Simulation summary

[r²SCAN+U] AlVMoO6 [P4_2nm]: hydrostatic pressure coefficient of the energy gap = -3.4 meV/GPa, theoretical volume deformation potential of the band gap aV = 0.85 eV, theoretical dE_g^dir/d ln V = 0.88 eV, logarithmic volume derivative of the magnetic moment = 0.59, bulk modulus = 251 GPa